Calculated properties

Crystal; Space group; Case; Theory; Density of states within about 0.2 eV of the Fermi energy [states/eV per atom]
YNiCuSi₂(100) surface; I4̄m2; film 11.8 angstroms in thickness; PBEsol; 0.532
MgYbGa₄(112̄0) surface; P6̄m2; film 8.7 angstroms in thickness; HSE12s; 0.364
Ag₆Al; I4/mmm; -; HSE06; 0.241
Ti₂TaMn(110) surface; P4/mmm; film 12.6 angstroms in thickness; optB88-vdW; 0.979
YCo₄Sn₆(001) surface; I4̄2m; film 9.3 angstroms in thickness; PBEsol; 0.678
HfSbTe₄; C2/m; freestanding sheet, 2-layer; vdW-DF3-opt2; 0.410
CeRh₂Ge₂; I4/mmm; -; EV93; 1.223
Y₄SiSe₃(100) surface; I4/mmm; film 14.3 angstroms in thickness; PBEsol; 0.378